Crystal	Space group	Case	Theory	Result	measured
Y2Cu2MgS5	I4/mmm	-	r²SCAN+rVV10	theoretical density 4.06 g/cc; energy relative to the most stable decomposition products 110 meV/atom; cohesive energy (E_coh) 4.95 eV per atom; DOS at E_F 0.31 per eV per atom	-
Cu2MoO5	I4_1/a	-	r²SCAN+U	theoretical density 5.34 g/cc; energy relative to the most stable decomposition products 62 meV/atom	-
Ga2HfTaN5	Pc	-	DFT (r2SCAN)	theoretical density 9.11 g/cc; energy relative to the most stable decomposition products 71 meV/atom; cohesive energy (E_coh) 5.96 eV per atom	-
LuAu2CrS4	C2/c	-	DFT (r2SCAN)	theoretical density 7.04 g/cc; cohesive energy (E_coh) 4.37 eV per atom	-
Cr3ZnB	Cmcm	-	DFT (r2SCAN)	theoretical density 6.82 g/cc; energy relative to the most stable decomposition products 113 meV/atom; cohesive energy (E_coh) 3.71 eV per atom; DOS at E_F 0.35 per eV per atom	-
Mn3ZrS5	Cmcm	-	r²SCAN+rVV10	theoretical density 4.25 g/cc; energy relative to the most stable decomposition products 40 meV/atom; cohesive energy (E_coh) 4.82 eV per atom	-
Sr2Mg3ZnP4	P-3m1	-	LAK	theoretical density 3.19 g/cc; energy relative to the most stable decomposition products 2 meV/atom	-
B6O (hexaboron monoxide)	R-3m	-	DFT (r2SCAN)	theoretical density 2.62 g/cc; energy relative to the most stable decomposition products -41 meV/atom; cohesive energy (E_coh) 6.47 eV per atom	density = 2.65 g/cm³ (B4C type, powder, calculated from cell for B12O2, X-ray density)
FeScTaO5	P2_1/c	-	r²SCAN+U	theoretical density 6.40 g/cc; energy relative to the most stable decomposition products 29 meV/atom	-
Y3Si5	P2_1/c	spin-unpolarized	DFT (r2SCAN)	theoretical density 4.18 g/cc; cohesive energy (E_coh) 5.17 eV per atom; DOS at E_F 0.302 per eV per atom	-
CoSnSi2	P-3	-	DFT (r2SCAN)	theoretical density 5.58 g/cc; energy relative to the most stable decomposition products 83 meV/atom; cohesive energy (E_coh) 4.55 eV per atom; DOS at E_F 0.26 per eV per atom	-
MoCoPd3P5	P21	-	r²SCAN+rVV10	theoretical density 7.32 g/cc; energy relative to the most stable decomposition products 104 meV/atom; cohesive energy (E_coh) 4.67 eV per atom; DOS at E_F 0.30 per eV per atom	-
Mg12Bi7Sb	R-3	-	DFT (r2SCAN)	theoretical density 4.97 g/cc; energy relative to the most stable decomposition products 39 meV/atom; cohesive energy (E_coh) 2.26 eV per atom	-
La(ClO2)(SO4)	C2/m	no spin	r²SCAN+rVV10	theoretical density 3.55 g/cc; cohesive energy (E_coh) 4.63 eV per atom	-
Co2RhSb3	P2/m	-	r²SCAN+rVV10	theoretical density 8.69 g/cc; energy relative to the most stable decomposition products 50 meV/atom; cohesive energy (E_coh) 4.27 eV per atom; DOS at E_F 0.34 per eV per atom	-
Hf5GaAs3	P6_3/mcm	-	DFT (r2SCAN)	theoretical density 12.14 g/cc; cohesive energy (E_coh) 5.62 eV per atom; DOS at E_F 0.305 per eV per atom	-
Ti4Mn6AlGe	P-3m1	-	DFT (PBEsol)	theoretical density 6.73 g/cc; energy relative to the most stable decomposition products 39 meV/atom; DOS at E_F 0.82 per eV per atom	-
GdZrO4	P-1	-	DFT (r2SCAN)	theoretical density 6.23 g/cc; energy relative to the most stable decomposition products 95 meV/atom; cohesive energy (E_coh) 6.87 eV per atom	-
MoSbO5	P1	-	r²SCAN+rVV10	theoretical density 5.70 g/cc; energy relative to the most stable decomposition products 40 meV/atom; cohesive energy (E_coh) 5.12 eV per atom	-
Heusler ScCo2Sn	-	-	DFT (r2SCAN)	theoretical density 7.78 g/cc; cohesive energy (E_coh) 4.55 eV per atom; DOS at E_F 0.257 per eV per atom	-
MnRu3Ge6	Pcc2	-	DFT (r2SCAN)	theoretical density 8.62 g/cc; energy relative to the most stable decomposition products 78 meV/atom; cohesive energy (E_coh) 4.74 eV per atom; DOS at E_F 0.06 per eV per atom	-
Sr3PtTe4	P-1	-	DFT (r2SCAN)	theoretical density 5.86 g/cc; energy relative to the most stable decomposition products 273 meV/atom; cohesive energy (E_coh) 3.87 eV per atom	-
zinc-blende iron monoarsenide	-	-	DFT (r2SCAN)	theoretical density 5.14 g/cc; cohesive energy (E_coh) 3.55 eV per atom; DOS at E_F 0.048 per eV per atom	FeAs (Pnma): density = 7.83 g/cm³ (298 K)
ZrSiSe4	I4_1/acd	-	r²SCAN+rVV10	theoretical density 4.93 g/cc; energy relative to the most stable decomposition products 200 meV/atom; cohesive energy (E_coh) 4.44 eV per atom	-
Cu2MnHfS4	C2/m	-	r²SCAN+rVV10	theoretical density 5.62 g/cc; energy relative to the most stable decomposition products 18 meV/atom; cohesive energy (E_coh) 4.86 eV per atom	-
Y2Zr2O7 (yttrium zirconate)	Cm	-	DFT (r2SCAN)	theoretical density 5.49 g/cc; energy relative to the most stable decomposition products 57 meV/atom; cohesive energy (E_coh) 7.37 eV per atom	-
Co3Ni4Cu	R-3m	-	DFT (r2SCAN)	theoretical density 9.22 g/cc; energy relative to the most stable decomposition products 36 meV/atom; cohesive energy (E_coh) 4.57 eV per atom; DOS at E_F 0.88 per eV per atom	-
Li2C2O4·8H2O	P-1	-	r²SCAN+rVV10	theoretical density 1.76 g/cc	-
Ba3SnO5	Pnma	spin-unpolarized	DFT (r2SCAN)	theoretical density 6.04 g/cc; cohesive energy (E_coh) 5.17 eV per atom	-
InVO3	Pm-3m	-	DFT (r2SCAN)	theoretical density 6.39 g/cc; energy relative to the most stable decomposition products 355 meV/atom; cohesive energy (E_coh) 5.02 eV per atom; DOS at E_F 0.44 per eV per atom	-
ZrMnAu2	C2/m	-	DFT (r2SCAN)	theoretical density 12.61 g/cc; energy relative to the most stable decomposition products 70 meV/atom; cohesive energy (E_coh) 4.41 eV per atom; DOS at E_F 0.39 per eV per atom	-
Zr3Nb2PtSn2	I4/m	-	DFT (r2SCAN)	theoretical density 9.11 g/cc; energy relative to the most stable decomposition products 156 meV/atom; cohesive energy (E_coh) 5.77 eV per atom; DOS at E_F 0.87 per eV per atom	-